First-principles data

VASP (HSE06 single points, Freysoldt) predicts that a gate stack of 2 nm HfO2 on 1.3 nm SiO2 with isolated Sn dopants in the HfO2 and an interface dipole of +0.3 V has an E_B of 0.000 eV, a threshold drift as log₁₀(ΔV_TH/1 mV) of -0.762, a log10 of the gate leakage current density in A/cm² of -3.48 and a random telegraph noise as log₁₀(RTN/µV) of 1.95.